DFT results

Q: What does PET-OMAD-S (machine-learned potential) give for ordered Nb3Te0.5S0.5 in Pm-3, No. 200?
A: The volume is 16.9 Å³ per atom.

Q: What does HSE06 give for Pd8Au2Te (100) in C2/m, No. 12 (20.6 Å film)?
A: The work function is 5.09 eV.

Task: estimate the N12 result for the (010) surface of Cd4ZnTe5 in Cm (4.5 Å film).
Answer: computed smallest direct gap 2.092 eV
Measurements on Cd0.8Zn0.2Te (alloy, F-43m) find an optical gap of 1.57 eV (300 K, transmission cut-on energy, optical transmission).

Task: estimate the PET-MAD-S 1.6 (machine-learned potential) result for the point defect Vac(Ti)⁰ (15-fold site) in Ti10ZnSb5 in C2, No. 5 (32-atom cell, from the pure elements).
Answer: formation energy 1.68 eV

Q: What does vdW-DF-cx give for Ni5GaSe2 in I4/mmm, No. 139?
A: The density of states within about 0.2 eV of the Fermi level is 0.553 states/eV per atom.

Q: What does HISS give for Ta3W5 (110) in P4/mmm, No. 123 (6.8 Å film)?
A: The work function is 5.03 eV.

Q: What does optPBE-vdW give for a (001) film of MoPt6Ni5 (about 11 Å thick ({110} on the underlying tetragonal axes), with Fe for the outermost Ni)?
A: The magnetic moment is 0.60 μB per atom.

Task: estimate the PET-OMAD-S (machine-learned potential) result for MgAg3Ga3 in R-3m.
Answer: formation energy -0.04 eV per atom

Task: estimate the LDA result for the point defect Vac(La)⁰ (12-fold site) in La2Zn2Al3 in P21/m, No. 11 (28-atom cell, from the pure elements) (remark: doubtful: it includes the strain energy of another functional's geometry).
Answer: formation energy 4.03 eV

Task: estimate the r²SCAN+SOC result for the point defect Vac(Au)⁰ (next to 1 Au, 1 Cu and 6 Sn) in AuCuInSn3 in P3m1, No. 156 (36-atom cell).
Answer: density of states within about 0.4 eV of the Fermi level 0.376 states/eV per atom

Q: What does HSE06 give for the point defect Cl(Br) (4-fold site) in ytterbium(II) bromide (YbBr2) in Pbca, No. 61 (1 in 16) (remark: doubtful: two programs disagree under PBEsol)?
A: The lattice constant a is 7.132 Å, the lattice constant b is 13.97 Å, the lattice constant c is 7.363 Å and the mean distance from the doped site to its 4 nearest neighbours is 2.987 Å.

Q: What does optPBE-vdW give for the point defect Mo(Ta) in TaIr2Cu in P4/mmm, No. 123 (1 in 8) (remark: doubtful: it includes the strain energy of another functional's geometry)?
A: The substitution energy is 2.01 eV.

Q: What does PBEsol give for the point defect Mg(Sr) in SrRu2O6 in P-31m, No. 162 (12.5% Mg)?
A: The computed gap between filled and empty levels is 0.000 eV.

Q: What does HSE06 give for Si substituting for Sn (site 3 of 3) in Sn3Ge13 in Cm (1 in 6) (remark: doubtful: it includes the strain energy of another functional's geometry)?
A: The substitution energy is -0.04 eV.

Task: estimate the PBEsol result for Fe3AlGe (10-11) in R-3m, No. 166 (4.2 Å film).
Answer: surface energy 2.10 J/m²

Q: What does HSE06 give for a thin film exposing the (101) face of V8Sn (about 12 Å thick ({310} on the underlying cubic axes), with Pb for the outermost Sn) (remark: doubtful: this k-mesh is coarse for a metal)?
A: The work function is 3.59 eV.

Q: What does N12 give for Sr5In3 in Fmmm, No. 69?
A: The density of states within about 0.4 eV of the Fermi level is 1.051 states/eV per atom.

Q: What does mBEEF give for CaPt2In (10-10) in P63/mmc, No. 194 (3.9 Å film) (remark: doubtful)?
A: The density of states within about 0.2 eV of the Fermi level is 0.581 states/eV per atom.

Task: estimate the HSE06 result for Zr3Co2Ga4 in C2/m, No. 12.
Answer: density of states within about 0.2 eV of the Fermi level 0.463 states/eV per atom

Q: What does r2SCAN give for the point defect Vac(Zn)⁰ (site 3 of 6) in Zn6S5Se in P1, No. 1 (36-atom cell) (remark: doubtful)?
A: The computed widest gap near the Fermi level is 2.291 eV.

Task: estimate the r2SCAN result for MgCd5ZnTe7 in R3m, No. 160.
Answer: lattice constant a 4.580 Å and lattice constant c 78.74 Å

Task: estimate the r2SCAN result for RuIrO4 in I41md, No. 109.
Answer: formation energy -1.08 eV per atom

Q: What does WC+SOC give for a thin film exposing the (10-10) face of Sc3Pt2 (about 12 Å thick, with Ag for the outermost Pt)?
A: The density of states within about 0.2 eV of the Fermi level is 0.950 states/eV per atom.

Q: What does WC give for BaPdP (100) in I41md, No. 109 (10.9 Å film) (remark: doubtful: it includes the strain energy of another functional's geometry)?
A: The surface energy is 0.99 J/m².

Q: What does r2SCAN give for the (010) surface of Ti2WCo3Ge3 in Amm2 (15.7 Å film)?
A: The computed band gap is 0.00 eV.

Task: estimate the r2SCAN result for PuPd2Si2 in I4/mmm, No. 139 (remark: not the ground state).
Answer: computed band gap 0.00 eV

Q: What does PBEsol give for the point defect Vac(Ti)⁰ (site 1 of 3) in LiTi3O6 in R3, No. 146 (40-atom cell, from the pure elements)?
A: The formation energy is 3.55 eV.

Q: What does r2SCAN give for the point defect C(N) (site 2 of 4) in Sc6AlN7 in I4/mmm, No. 139 (7.14% C) (remark: doubtful: the cells may differ in a second way, such as a distortion that only some of them made, so their differences needn't come from the stated change)?
A: The lattice constant a is 3.173 Å, the lattice constant c is 31.01 Å, the mean distance from the doped site to its 6 nearest neighbours is 2.265 Å and the change in volume per atom is 1.286 %.

Task: estimate the PBEsol result for Ta9MoNb2C6 in P3m1 (far pair).
Answer: density of states within about 0.4 eV of the Fermi level 0.343 states/eV per atom

Q: What does MVS give for the (110) surface of ScRhCoIn in F-43m (6.6 Å film) (remark: doubtful)?
A: The density of states within about 0.2 eV of the Fermi level is 0.592 states/eV per atom.

Task: estimate the r²SCAN+SOC result for the (010) surface of TiNbMo4 in Cmmm (14.3 Å film) (remark: doubtful: it includes the strain energy of another functional's geometry).
Answer: surface energy 4.03 J/m²

Q: What does PBEsol give for ordered CsMgZn3As1.5P1.5 in C2, No. 5?
A: The formation energy is -0.38 eV per atom.